Task: estimate the optB86b-vdW on r2SCAN geometries result for dissolved La in RuAl [Pm-3m] (rich limits set by the pure elements or spontaneous vacancies, ignoring other compounds) (remark: the same calculation in r2SCAN missed its lab check; this route is in doubt).
Answer: equilibrium activation energy of diffusion by Ru vacancies, from its most stable site (Ru-rich) 4.89 eV, equilibrium activation energy of diffusion by Al vacancies, from its most stable site (Ru-rich) 5.04 eV, equilibrium activation energy of diffusion by Ru vacancies, from its most stable site (Al-rich) 2.30 eV and equilibrium activation energy of diffusion by Al vacancies, from its most stable site (Al-rich) 7.48 eV

Q: What does r2SCAN on r2SCAN+rVV10 geometries give for an O atom (in a molecule with no bond to the surface; bonded to C; accepting an H bond from O) of intact adsorbed CF3COOH on α-cristobalite SiO2(101) with 2.4 OSiMe3 and 2.4 OH per nm² (coverage 0.61 per nm²) (remark: one of several forms of this termination; at best metastable, as a reacted form is lower)?
A: The Bader charge of O (ground state) is -1.19 e, the Bader charge of O (with the core hole, counting its charge) is -0.67 e and the adsorbate's gain of Bader electrons with the core hole (which overstates the charge transfer) is 0.09.

Q: What does LAK with a full core hole on r2SCAN geometries give for an O atom (neighbours Ga at 1.83 Å (which has 4 O), In at 2.07 Å (5 O), In at 2.17 Å (6 O)) in amorphous mixed oxide of indium, gallium and zinc in the atomic proportions 3:2:1 (quenched, defect-free, sample ID 1, 1 eV broadening applied, energy calibrant: measured ZnO peak) (remark: such values missed their lab check; a learned potential made the glass)?
A: The onset of the O K-edge absorption (where the cross-section reaches 0.25 Mb) is 531.81 eV, the centroid of the O K-edge absorption (over 528 to 548 eV) is 538.44 eV, the peak energy of the O K-edge absorption (1st of 4 peaks) is 534.5 eV, the peak energy of the O K-edge absorption (2nd of 4 peaks) is 537.7 eV, the peak energy of the O K-edge absorption (3rd of 4 peaks) is 542.3 eV and the peak energy of the O K-edge absorption (4th of 4 peaks) is 546.8 eV.

Task: estimate the DD-PBE0 on HSE06 geometries result for the (Nb(Hf) + Sn(Hf)) complex in monoclinic hafnium oxide (charge 0, spin 1/2, about C1 symmetry, nucleus: Sn with 7 O at 2.03 to 2.36 Å, part of the defect, 3.4 Å from the atom with the most spin).
Answer: net spin on the atom (in its Voronoi cell) 0.020 electrons

Task: estimate the r2SCAN on r2SCAN+rVV10 geometries result for a surface Ni atom (bonded to H and 9 Ni; level with the adsorbate-free surface's top heavy atom; one of 2 alike) beside reacted EtSH (split into C2H5S (on Ni) and H (on Ni)) on clean (111) surface of nickel (adsorbate coverage of 1.20 per nm²) (remark: other products may be lower).
Answer: Bader charge of Ni (ground state) 0.01 e, Bader charge of Ni (with the core hole, counting its charge) 0.18 e, local spin moment of Ni (ground state) 0.61 μB and local spin moment of Ni (with the core hole) -0.03 μB

Task: estimate the r2SCAN meta-GGA result for a Ga atom (bonded to 4 O and 1 H; to 5 O without the defect; 1.76 Å from the defect) at interstitial H (charge -1; as H on metal; nearest metals Ga at 1.7 Å, Ga at 1.8 Å, Zn at 2.7 Å, Zn at 3.0 Å and Ga at 3.1 Å) in amorphous Ga-Zn-O with Ga:Zn = 2:1 (remark: such values missed their lab check; a learned potential made the glass; usually not the lowest form at this charge).
Answer: quadrupole coupling C_Q of ⁷¹Ga 6.3 MHz and field-gradient asymmetry η 0.85

Task: estimate the harmonic transition-state theory on RPBE//rev-vdW-DF2 result for SiH2I2* → SiHI2* + H* on the Ni-terminated δ-Ni2Si(100) surface (b < a < c setting) with 13.4 Si/nm² preadsorbed (surface cell area 1.05 nm²) (remark: the surface itself rearranges).
Answer: log10 of the backward rate constant in s⁻¹ (300 °C, per site at unit coverages) -3.2 and log10 of the reaction probability per collision from the gas (300 °C) -10.5

Q: What does r2SCAN meta-GGA give for the point defect P(Si) in ZrSiO4 (zirconium silicate) [I4_1/amd] (total magnetic moment 1 μB for q = -2 and 0 μB for q = -3, metastable configuration at q = -3) (remark: one charge is never the lowest (negative U); one charge would lose its carrier to a band; such barriers missed their lab check, and real ones can be far lower)?
A: The classical capture barrier from the configuration-coordinate curves (electron capture at charge -2) is 0.33 eV.